Calculated properties

compound; system; functional; remark; result
gas-phase reaction ZrCp(OMe)3 → ZrCp(OMe)2 + OMe; -; ωB97M-V//PBE0-D3(BJ); not checked against measurements; "BDE at 298 K 439.5 kJ mol⁻¹; reaction free energy at 298 K and 1 bar 386 kJ mol⁻¹; reaction free energy at 500 K and 1 bar 347 kJ mol⁻¹; reaction free energy at 700 K and 1 bar 308 kJ mol⁻¹"
gas-phase reaction Ba(tfac)2 → Ba(tfac) + tfac; tfac: trifluoroacetylacetonato; CCSD(T)//PBE0-D3(BJ); not checked against measurements; BDE at 298 K 489.9 kJ mol⁻¹
gas-phase reaction InMe2Et → InMeEt + Me; -; ωB97M(2)//PBE0-D3(BJ); not checked against measurements; BDE at 298 K 268.7 kJ mol⁻¹
gas-phase reaction Rh(MeCp)(CO)2 → Rh(MeCp)(CO) + CO; -; PBE0-D3(BJ); "not checked against measurements; a ground state's spin is unsure"; "BDE at 298 K 236.0 kJ mol⁻¹; reaction entropy ΔSr (298 K, 1 bar) 154 J/(mol K)"
gas-phase reaction LaCl2(SMe) → LaCl2 + SMe; -; CCSD(T)//PBE0-D3(BJ); not checked against measurements; BDE at 298 K 360.6 kJ mol⁻¹
the gas-phase reaction SiF(OMe)3 → Si(OMe)3 + F; -; ωB97M-V//PBE0-D3(BJ); -; "BDE at 298 K 689.5 kJ mol⁻¹; reaction free energy at 298 K and 1 bar 645 kJ mol⁻¹; reaction free energy at 500 K and 1 bar 615 kJ mol⁻¹; reaction free energy at 700 K and 1 bar 584 kJ mol⁻¹"
gas-phase reaction GaMe2(vinyl) → GaMe2 + vinyl; -; CCSD(T)//PBE0-D3(BJ); not checked against measurements; BDE at 298 K 358.6 kJ mol⁻¹
gas-phase reaction CuCp2 → CuCp + Cp; -; PBE0-D3(BJ); not checked against measurements; "BDE at 298 K 205.8 kJ mol⁻¹; reaction entropy ΔSr (298 K, 1 bar) 156 J/(mol K)"
gas-phase reaction CoCl2(thf) → CoCl2 + THF; thf: tetrahydrofuran; ωB97M(2)//PBE0-D3(BJ); this method missed its lab check; BDE at 298 K 91.5 kJ mol⁻¹
gas-phase reaction Zr(NHEt)(NMe2)3 → Zr(NMe2)3 + NHEt; -; PBE0-D3(BJ); not checked against measurements; "BDE at 298 K 373.4 kJ mol⁻¹; reaction entropy ΔSr (298 K, 1 bar) 170 J/(mol K)"
gas-phase reaction TeCl(NEt2) → TeCl + NEt2; -; PBE0-D3(BJ); "not checked against measurements; spin-orbit coupling is treated only roughly"; "BDE at 298 K 185.8 kJ mol⁻¹; reaction entropy ΔSr (298 K, 1 bar) 167 J/(mol K)"
gas-phase reaction InMeF2 → InF2 + Me; -; ωB97M-V//PBE0-D3(BJ); not checked against measurements; "BDE at 298 K 270.8 kJ mol⁻¹; reaction free energy at 298 K and 1 bar 225 kJ mol⁻¹; reaction free energy at 500 K and 1 bar 192 kJ mol⁻¹; reaction free energy at 700 K and 1 bar 160 kJ mol⁻¹"
gas-phase reaction Ir(allyl)(CO)2 → Ir(allyl)(CO) + CO; -; CCSD(T)//PBE0-D3(BJ); not checked against measurements; BDE at 298 K 233.0 kJ mol⁻¹
gas-phase reaction TiBr(OMe)3 → TiBr(OMe)2 + OMe; -; CCSD(T)//PBE0-D3(BJ); not checked against measurements; BDE at 298 K 401.3 kJ mol⁻¹
the gas-phase reaction GeH3(SiH3) → GeH3 + SiH3; -; PBE0-D3(BJ); -; "BDE at 298 K 298.4 kJ mol⁻¹; reaction entropy ΔSr (298 K, 1 bar) 155 J/(mol K)"
the gas-phase reaction Si(OMe)3(StBu) → Si(OMe)3 + StBu; -; PBE0-D3(BJ); not checked against measurements; "BDE at 298 K 382.8 kJ mol⁻¹; reaction entropy ΔSr (298 K, 1 bar) 196 J/(mol K)"
the gas-phase reaction SiH3(NEt2) → SiH3 + NEt2; -; ωB97M(2)//PBE0-D3(BJ); not checked against measurements; BDE at 298 K 373.8 kJ mol⁻¹
gas-phase reaction Mo(CO)5(PMe3) → Mo(CO)5 + PMe3; -; ωB97M-V//PBE0-D3(BJ); this method missed its lab check; "BDE at 298 K 188.3 kJ mol⁻¹; reaction free energy at 298 K and 1 bar 143 kJ mol⁻¹; reaction free energy at 500 K and 1 bar 109 kJ mol⁻¹; reaction free energy at 700 K and 1 bar 76 kJ mol⁻¹"
gas-phase reaction AlBr3 → AlBr2 + Br; -; ωB97M(2)//PBE0-D3(BJ); not checked against measurements; BDE at 298 K 407.5 kJ mol⁻¹
the gas-phase reaction AlEtCl2 → AlEtCl + Cl; -; CCSD(T)//PBE0-D3(BJ); not checked against measurements; BDE at 298 K 493.0 kJ mol⁻¹
the gas-phase reaction Rh(allyl)(chd) → Rh(allyl) + chd; chd: 1,3-cyclohexadiene; ωB97M(2)//PBE0-D3(BJ); not checked against measurements; BDE at 298 K 265.8 kJ mol⁻¹
gas-phase reaction NbF2 → NbF + F; -; CCSD(T)//PBE0-D3(BJ); not checked against measurements; BDE at 298 K 652.1 kJ mol⁻¹
gas-phase reaction BH2(NHtBu) → BH2 + NHtBu; -; r2SCAN-D4//PBE0-D3(BJ); not checked against measurements; BDE at 298 K 544.1 kJ mol⁻¹
the gas-phase reaction Rh(C5Me5)(CO)2 → Rh(CO)2 + C5Me5; -; CCSD(T)//PBE0-D3(BJ); not checked against measurements; BDE at 298 K 392.7 kJ mol⁻¹
the gas-phase reaction Co(CF3)(CO)4 → Co(CO)4 + CF3; -; ωB97M-V//PBE0-D3(BJ); -; "BDE at 298 K 213.1 kJ mol⁻¹; reaction free energy at 298 K and 1 bar 153 kJ mol⁻¹; reaction free energy at 500 K and 1 bar 111 kJ mol⁻¹; reaction free energy at 700 K and 1 bar 71 kJ mol⁻¹"
gas-phase reaction Ge(nPr)Cl3 → GeCl3 + nPr; -; ωB97M(2)//PBE0-D3(BJ); -; BDE at 298 K 332.2 kJ mol⁻¹
gas-phase reaction TiF4(AsH3) → TiF4 + AsH3; -; PBE0-D3(BJ); not checked against measurements; "BDE at 298 K 12.5 kJ mol⁻¹; reaction entropy ΔSr (298 K, 1 bar) 117 J/(mol K)"
the gas-phase reaction AlH2(NEtMe) → AlH(NEtMe) + H; -; ωB97M(2)//PBE0-D3(BJ); not checked against measurements; BDE at 298 K 361.4 kJ mol⁻¹
the gas-phase reaction Ga(SiH3)Cl2 → Ga(SiH3)Cl + Cl; -; CCSD(T)//PBE0-D3(BJ); not checked against measurements; BDE at 298 K 416.4 kJ mol⁻¹
gas-phase reaction AsH2(SiH3) → AsH2 + SiH3; -; r2SCAN-D4//PBE0-D3(BJ); -; BDE at 298 K 258.1 kJ mol⁻¹
gas-phase reaction FeCpMe(CO)2 → FeMe(CO)2 + Cp; -; ωB97M(2)//PBE0-D3(BJ); "not checked against measurements; far from the other functionals; a ground state's spin is unsure"; BDE at 298 K 583.8 kJ mol⁻¹
gas-phase reaction TaCl5(NHMe2) → TaCl5 + HNMe2; -; PBE0-D3(BJ); not checked against measurements; "BDE at 298 K 121.3 kJ mol⁻¹; reaction entropy ΔSr (298 K, 1 bar) 173 J/(mol K)"